Calculated properties

| compound | symmetry | system | method | remark | result |
|---|---|---|---|---|---|
| non-crystalline SiO₂ with 4.1 surface OH groups per square nanometer | - | full inhibitor layer of acetylacetone (enol) (bound by Hacac → C5H7O2* + H*, opening a bond of the surface), 1.45 nm² slab cell, inhibitor loading 0.7 molecules/nm² | r²SCAN+rVV10 | one more molecule would fit; one patch of a glass that a learned potential made; the slab has a lower form; this layer may not form | fraction of surface area covered by the molecules' vdW spheres 0.24; diameter of the largest pinhole in the layer 8.0 angstrom; average layer height above the surface, taken at the molecules' uppermost atoms 4.3 angstrom |
| gas-phase dissociative ionization e⁻ + ZnH(OtBu) → ZnH⁺ + OtBu + 2 e⁻ | - | - | CCSD(T)//ωB97X-D3(BJ) | not checked against measurements | thermochemical onset at 0 K 11.92 eV |
| gas-phase reaction BHI2 → BI + HI | - | - | ωB97M-V//PBE0-D3(BJ) | not checked against measurements | reaction enthalpy at 298 K 335.0 kJ/mol |
| diamond-cubic germanium | Fd3̄m | Sb_Ge-v_Ge complex, N↑ − N↓ equivalent to 1 μB at q = -2 and 0 μB at q = -3 | DD-r²SCAN + one-dimensional multiphonon theory with HSE06 coupling | less sure for a partly filled level; depends on the cell's size; other routes probably dominate; such values missed their lab check badly, and real capture can be far faster | direct MPE electron capture cross section at 300 K (initial charge -2) 1.1e-17 cm² |
| a-HfO₂-coated MoS₂ monolayer | - | O atom (bonded to 1 H at 0.98 Å and 2 Hf at 2.11 to 2.12 Å; bonded to the added H; 6.4 Å into the amorphous HfO2 from the interface) at interstitial H (charge +1; 5.9 Å into the amorphous HfO2 from the interface) in a stack | PBEsol ΔSCF on HSE06+D3(BJ) geometries | atoms' shifts narrowly missed their lab check; one small model of the interface | O 1s BE shift (reference: mean peak position inside the amorphous HfO₂, defect absent) 1.48 eV; initial-state (IS) core-level shift ΔE_IS of O 1s, with the mean binding energy inside the defect-free amorphous HfO₂ taken as zero 0.79 eV; core-hole relaxation contribution to the O 1s chemical shift vs. the defect-free a-HfO₂ interior average 0.69 eV |
| Hf(CH3)Cp adsorbed on Hf/N-terminated HfN(100) | - | - | optB88-vdW//rev-vdW-DF2 | the same calculation in rev-vdW-DF2 missed its lab check; the program warned about an electronic state | formation energy E_f with respect to solid hafnium and gaseous CH₄ and H₂ 4.18 eV |
| the gas-phase reaction ReCl5 → ReCl4 + Cl | - | - | a collision-limit estimate on CCSD(T)//PBE0-D3(BJ) | not checked against measurements; a ground state's spin is unsure | upper-bound log10 k(p→∞) at 200 °C, with k in s⁻¹ -10.6; upper-bound log10 k(p→∞) at 300 °C, with k in s⁻¹ -5.8; upper-bound log10 k(p→∞) at 400 °C, with k in s⁻¹ -2.4 |
| polar dissociation of an isolated ZrH₂ molecule to ZrH⁺ and H⁻ by electron impact | - | - | ωB97M-V//ωB97X-D3(BJ) | not checked against measurements | thermochemical onset at 0 K 8.71 eV |
| formation of the H₂O⁺/TaCl₅⁻ ion pair in electron collisions with free TaCl₅(OH₂) molecules | - | - | r²SCAN-D4//ωB97X-D3(BJ) | not checked against measurements | thermochemical onset at 0 K 10.73 eV |
| ZrCp(NMe2)3 adsorbed on bare α-Al2O3(0001) | - | coverage 0.73 per nm², reacted: split into ZrC6H18N3 (on Al and O) and C5H5 (on Al), 5 Zr-C bonds opened | rev-vdW-DF2//r²SCAN+rVV10 | not checked against measurements; other products may be lower | energy change on reactive adsorption of the gas-phase molecule (negative if exothermic) -5.05 eV |
| clean Si(111)-2×2 with adatoms | - | band of the rock of SiH2 bonded to C and Si (mixed with the motion of the slab's own bonds; one mode per cell) at the reacting site after the step SiH3CH3(g) → SiH2CH3* + H* (at an adatom and the nearest rest atom (bare Si and bare Si)), computational cell 1.5 nm² in area | DFT (PBEsol) | not checked against measurements; the product may have lower forms; rough, from few k-points | total in-plane IR intensity per cell (both components added) 1.1 km/mol |
| AlH(CH₃)₂Br on Al-terminated γ-TiAl(110) | - | - | rev-vdW-DF2 | a bond is so stretched that an adsorbate may be little more than its pieces; some starts fell apart, so it may be short-lived | minimum Al-Al bond length between adsorbate and surface 2.75 angstrom; nearest-neighbour Al_ads–Ti_surf distance 2.78 angstrom; nearest-neighbour C_ads–Al_surf distance 2.21 angstrom; nearest-neighbour H_ads–Ti_surf distance 1.86 angstrom; r(Al–Br) within the adsorbate 2.38 angstrom; longest intra-adsorbate Al-C bond length 2.18 angstrom |
| β-gallium oxide | C2/m | Fᵢ, defect charge -1, conc. 1E20 cm-3, w/o free-carrier scattering, directional avg. | r²SCAN + T-matrix and Boltzmann transport | this method missed its lab check on dopants that give free carriers; the defect's scattering is probably a little low | lattice thermal conductivity κ_L at 200 K 25.3 W/m-K; lattice thermal conductivity κ_L at 400 K 12.0 W/m-K; lattice thermal conductivity κ_L at 600 K 8.03 W/m-K |
| tetragonal (P42/nmc) ZrO₂:Sr with Sr at a cation-site fraction of 6.25% and compensating V_O at an O-site fraction of 3.12% | - | lattice-matched to the polar phase's (111) plane under 0% biaxial strain, own minimum-energy orientation, cation disorder from a single Zr₃₀Sr₂O₆₂ SQS | DFT (PBEsol) | the same calculation in r2SCAN+rVV10 missed its lab check | tr(ε^S)/3 (static, relative) 43.1; clamped static out-of-plane κ for a fourfold axis about 55° to the film normal 36.1; minimum principal static dielectric constant (clamped, constant strain) 27.3; intermediate principal static dielectric constant at constant strain 47.0; maximum principal value of the clamped static dielectric tensor (constant strain) 54.9 |
| Li2BaMg2Si2 | R-3m | r2SCAN structure | DFT (PBEsol) | it has a gap, or nearly one, in some functional, so may be no metal | ρ₀λ product along a (constant mean free path approximation) 87.5 ×10⁻¹⁶ Ω m²; c-axis ρ₀λ figure of merit in the constant-mean-free-path approximation 97.8 ×10⁻¹⁶ Ω m²; ρ×λ figure of merit (constant mean free path, from the isotropic average of the conductivity tensor) 90.7 ×10⁻¹⁶ Ω m² |
| GaN (wurtzite), Gd content 33.3% of cation sites | - | no applied stress, one SQS realization with cell contents Ga₃₂Gd₁₆N₄₈ | r2SCAN meta-GGA | not checked against measurements | a 3.413 angstrom; c 5.370 angstrom |
| SiGe (F-43m) with Sb on 6.25% of the Ge sites (1.5×10²¹ cm⁻³) | - | ordered alloy, periodic array of neutral dopants, at the undoped r2SCAN lattice, no spin-orbit coupling | HSE06 on r²SCAN geometries | not checked against measurements | rms electron–defect scattering matrix element of the dopant multiplied by supercell volume Ω, for q = 1.13 Å⁻¹ at 0.07 eV from the conduction band edge 59 eV Å³ |
| gaseous Ti(OH)⁻ | - | triplet, anion of: hydroxotitanium | ωB97X-D3(BJ) | - | Hirshfeld partial charge on titanium -0.63 e; Hirshfeld partial charge of the OH fragment -0.37 e; unpaired spin population on titanium from Hirshfeld analysis 1.97; Hirshfeld spin population of the OH ligand 0.03 |
| the aqueous cleavage of the Si-N bond of Si(NHSiH3)(OH)2-NHSiH3 (a cluster model of silicon nitride) by HF2⁻ | - | 3 further explicit waters, etchant at 1 mol/L, an alternative to the lowest path found, associative path | PBE0-D3(BJ)/SMD//B3LYP-D4 | this method missed its lab check; ωB97M-V's Si-N barriers are far below those from measured etch rates | Gibbs energy of activation at 25 °C taken as the largest increase from the reactants or any preceding minimum 56.3 kJ/mol |
| ScPt₂Sn | Fm3̄m | DFT-r2SCAN optimised crystal structure | LAK + Boltzmann transport with a constant mean free path | the same calculation in r2SCAN missed its lab check; the lattice has imaginary phonons at 295 K in one or more functionals | weak-field ordinary Hall coefficient at 295 K 0.201 ×10⁻¹⁰ m³/C |
| CuAl2 | I4/mcm | jump of one host Cu atom into a neighboring Cu vacancy, 2.4 Å jump with fractional vector 0, 0, -0.5 | RPBE | not checked against measurements | energy barrier E_b 0.68 eV |
| aqueous conversion of [AlF5(H2O)]²⁻ (octahedral, singlet) to [AlF5]²⁻ (trigonal bipyramidal, singlet) | - | reaction balanced with liquid water | PBE0-D3(BJ)/SMD//B3LYP-D4 with no outer waters | not checked against measurements | standard-state Gibbs free energy change (25 °C) -23.1 kJ/mol |
| free pair of neutral niobium and iodine atoms | - | lowest-energy electronic state found | scalar-relativistic r²SCAN | - | HOMO energy at 0.8 Å -3.80 eV; HOMO energy at 0.9 Å -3.78 eV; HOMO energy at 1 Å -3.53 eV; HOMO energy at 1.1 Å -3.62 eV; HOMO energy at 1.2 Å -3.84 eV; HOMO energy at 1.3 Å -3.79 eV |
| gas-phase reaction Al(CH3)ClF → AlF + CH3Cl | - | - | CCSD(T)//PBE0-D3(BJ) | not checked against measurements | reaction enthalpy at 298 K 284.3 kJ/mol |
| surface decomposition of AlH(CH₃)₂Br* to AlH(CH₃)₂* + Br* on the Al termination of Al₃Ta(110) | - | - | rev-vdW-DF2 | the barrier may be too low, as DFT didn't follow the whole path | aluminum-bromine distance in the activated complex (bond being broken) 3.54 angstrom; modulus of the imaginary harmonic frequency of the transition structure on a rigid slab 27 cm-1; transition-state net Bader charge of the adsorbate -1.22 e; ZPE correction to E_a,fwd -0.02 eV |
| amorphous In-Ga mixed oxide with a molar In-to-Ga ratio of 1:2 | - | In atom (with a share of the trapped electrons; neighbours O at 2.13, 2.21, 2.27 and 2.57 Å; nearest metal In at 3.15 Å; 2.41 Å from the defect) at interstitial H (charge -1; as a hydroxyl; nearest metals In at 2.4 Å, In at 2.7 Å, In at 2.7 Å, In at 2.8 Å and In at 3.0 Å) | r²SCAN ΔSCF | not checked against measurements; a learned potential made the glass; it may ionize in a larger cell; metals trap two of the electrons, and in HSE06 such forms are almost never as stable as charge +1; includes a lasting rearrangement of the glass; without the cell's charged background, about 0.2 eV higher per unit of positive charge | In 3d BE shift vs. mean In BE of the defect-free film -0.95 eV |
| Zn solute atom in the Σ7 (321)/[1̄11] symmetric tilt GB in face-centred cubic Cu | - | areal solute density 1/0.96 nm⁻² | RPBE | the same calculation in r2SCAN missed its lab check | lowest segregation energy, referenced to a substitutional site in bulk Cu (negative values favour segregation) -0.13 eV |
| reaction Ru(cymene)(chd)* → Ru(cyclo[CH2CHCHCHCHCH])(cymene)* + H* on Ru(0001) | - | chd: 1,3-cyclohexadiene, cymene: p-cymene | harmonic transition-state theory on rev-vdW-DF2 | this method missed its lab check on barriers | 200 °C forward rate constant, log10(k/s⁻¹) 5.8; 300 °C forward rate constant, log10(k/s⁻¹) 7.2; 400 °C forward rate constant, log10(k/s⁻¹) 8.1; log10 of the backward rate constant in site⁻¹ s⁻¹ at 300 °C and unit coverages -16.7; log10 of the reactive sticking coefficient at 300 °C 0.0 |
| an O vacancy with added N near the interface of amorphous HfO2 on amorphous In2O3 | - | 2.4 Å into the amorphous In2O3 from interface 1 | HISS | one site in one model; the glass itself may hold the carrier; includes a wider rearrangement of the stack; the same calculation in HSE06 missed its lab check | trap energy E_T − E_V for the +4/+2 transition, with respect to the a-In₂O₃ valence band 2.33 eV; trap energy E_T − E_V for the +2/-1 transition, with respect to the a-In₂O₃ valence band 2.67 eV |
| dissociative electron ionisation of an isolated ReOF₃ molecule giving neutral ReF₃, O⁺ and 2 outgoing electrons | - | - | CCSD(T)//ωB97X-D3(BJ) | not checked against measurements; a large triples correction | thermochemical onset at 0 K 19.70 eV |
| glassy InGaZnO₄ | - | O atom (of a hydroxyl; neighbours In at 2.10 Å (which has 5 O), Ga at 2.22 Å (5 O), In at 2.28 Å (7 O); H at 1.011 Å; 1.01 Å from the defect) at interstitial H (charge -1; as a hydroxyl; nearest metals In at 2.4 Å, Zn at 2.5 Å, Ga at 2.6 Å, Zn at 2.9 Å and In at 3.0 Å) | r2SCAN meta-GGA | not checked against measurements; a learned potential made the glass; the structure isn't a minimum in HSE06; it may ionize in a larger cell; metals trap two of the electrons, and in HSE06 such forms are almost never as stable as charge +1; without the cell's charged background, about 0.2 eV higher per unit of positive charge; with the core hole its sign may differ | initial-state oxygen 1s core-electron binding energy minus its mean value in the film without defects 0.28 eV; initial-state O 1s core-level shift (CLS) from the same atom's binding energy in the pristine structure 0.80 eV |
| reactant complex of the gas-phase reaction CoCp(CO)2 + Si(OH)(NH2)3 → Co(OSi(NH2)3)(CO)2 + CpH | - | singlet; second reactant: a molecular model of a silanol on nitride; surface modeled: silicon nitride | ωB97X-D3(BJ) | - | Co–C separation for the bond that undergoes scission in the reaction 2.06 angstrom; Mayer bond order of the Co–C bond broken in the reaction 2.16; H–O separation for the bond that undergoes scission in the reaction 0.97 angstrom; Mayer bond order of the H–O bond broken in the reaction 0.89; Co–O separation for the bond created by the reaction 3.42 angstrom; MBO of the Co–O bond that forms in the reaction 0.00 |